Task: estimate the transition-state theory on optB88-vdW//r²SCAN+rVV10 result for the reaction O-H* + HfCpCl3 → O-Hf(C5H5)Cl2* + HCl (HfCpCl3 = trichloro(cyclopentadienyl)hafnium) at a full inhibitor layer of bis(dimethylamino)dimethylsilane (bound by SiMe2(NMe2)2 + H* → SiC4H12N* + C2H7N; 2.1 per nm²) on a-SiO2 (4.1 OH/nm²) (1.45 nm² surface unit cell, gas-phase pressure of 10 Pa) (remark: not checked against measurements; one patch of a glass that a learned potential made; the slab has a lower form; with estimated vibrations).
Answer: log10 of net reaction events per site per second at 150 °C, disregarding competing reactions -4.6, log10 of net reaction events per site per second at 250 °C, disregarding competing reactions -4.3 and log10 of net reaction events per site per second at 350 °C, disregarding competing reactions -4.0

Q: What does transition-state theory on HSE06-D3(BJ)//r²SCAN+rVV10 give for the reaction [C6H5S]* + HfCp(NMe2)3 → NMe2* + [C6H5S]Hf(C5H5)(NMe2)2 (HfCp(NMe2)3 = (cyclopentadienyl)tris(dimethylamido)hafnium) at a full inhibitor layer of benzenethiol (bound by PhSH + OH* → C6H5S* + H2O; 4.2 per nm²), less one molecule per cell, on a-HfO2 (6.7 OH/nm²) (1.19 nm² surface unit cell, gas-phase pressure of 10 Pa) (remark: not checked against measurements; from a constrained structure, not a true saddle; one patch of a glass that a learned potential made; with estimated vibrations)?
A: The log10 of net reaction events per site per second at 150 °C, disregarding competing reactions is -16.5, the log10 of net reaction events per site per second at 250 °C, disregarding competing reactions is -14.8 and the log10 of net reaction events per site per second at 350 °C, disregarding competing reactions is -13.5.

Q: What does transition-state theory on r²SCAN+rVV10 give for the reaction O-[C3H7Cl2Si]* + MoO2Cl2 → O-MoOCl2(O[C3H7Cl2Si])* at a full inhibitor layer of trichloro(propyl)silane (bound by Si(nPr)Cl3 + H* → SiC3H7Cl2* + HCl; 2.7 per nm²) on amorphous Al2O3 with 7.2 OH per nm² (1.11 nm² cell, gas at 10 Pa) (remark: not checked against measurements; an unconfirmed saddle; one patch of a glass that a learned potential made; the product can fall back, so it assumes a further step that takes 1 s; the slab has a lower form; with estimated vibrations)?
A: The log10 of net reaction events per site per second at 250 °C, disregarding competing reactions is -5.2, the log10 of net reaction events per site per second at 400 °C, disregarding competing reactions is -7.1 and the log10 of net reaction events per site per second at 550 °C, disregarding competing reactions is -8.4.

Task: estimate the transition-state theory on rev-vdW-DF2//r²SCAN+rVV10 result for the reaction RuCp2 → C10H9Ru* + H* (by C-H scission; RuCp2 = bis(cyclopentadienyl)ruthenium) at a full inhibitor layer of 3-hexyne (bound by hexyne → C6H9* + ½ H2; 3.2 per nm²), less one molecule per cell, on clean (0001) facet of Ru (1.57 nm² surface unit cell, gas-phase pressure of 10 Pa) (remark: not checked against measurements; an unconfirmed saddle; assumes that the H is carried off; with estimated vibrations).
Answer: log10 of net reaction events per site per second at 150 °C, disregarding competing reactions -9.3, log10 of net reaction events per site per second at 250 °C, disregarding competing reactions -7.6 and log10 of net reaction events per site per second at 350 °C, disregarding competing reactions -6.4

Q: What does transition-state theory on rev-vdW-DF2//r²SCAN+rVV10 give for the reaction N-H* + Ru(EtCp)(NC4H4) → N-Ru(EtCp)* + pyrrole (Ru(EtCp)(NC4H4) = (ethylcyclopentadienyl)(pyrrolyl)ruthenium) at a full inhibitor layer of acetic acid (bound by AcOH + NH2* → C2H3O2* + NH3; 4.3 per nm²), less one molecule per cell, on a-Si3N4 surface bearing 4.3 NH2 groups and 4.3 NH groups per nm² (1.16 nm² surface unit cell, gas-phase pressure of 10 Pa) (remark: not checked against measurements; its edge-sharing tetrahedra may be unusually reactive; one patch of a glass that a learned potential made; the slab has a lower form; with estimated vibrations)?
A: The log10 of net reaction events per site per second at 150 °C, disregarding competing reactions is -20.5, the log10 of net reaction events per site per second at 250 °C, disregarding competing reactions is -15.9 and the log10 of net reaction events per site per second at 350 °C, disregarding competing reactions is -12.7.

Task: estimate the transition-state theory on r²SCAN+rVV10 result for the reaction HfCl4 → HfCl3* + Cl* at a full inhibitor layer of CF3COOH (bound by CF3COOH → C2OF3* + O* + ½ H2; 3.4 per nm²) on bare W(110) (1.48 nm² cell, gas at 10 Pa) (remark: not checked against measurements; from a constrained structure, not a true saddle; the product can fall back, so it assumes a further step that takes 1 s; with estimated vibrations).
Answer: log10 of net reaction events per site per second at 150 °C, disregarding competing reactions 4.2, log10 of net reaction events per site per second at 250 °C, disregarding competing reactions 3.2 and log10 of net reaction events per site per second at 350 °C, disregarding competing reactions 0.5